We ran r2SCAN+rVV10 on a lone Zn ad-atom directly on InAs(110), with no layer in between and found that its nearest As neighbor distance in the transition-state geometry of the most favorable hop is 2.68 angstrom, its vertical distance above the clean surface's outermost atom at the saddle of the minimum-barrier hop is 0.56 angstrom, its Bader charge at the transition state for the most favourable hop is 0.07 e and its size of the adatom's Hirshfeld spin moment at the activated state of the easiest hop is 0.00 Bohr magnetons.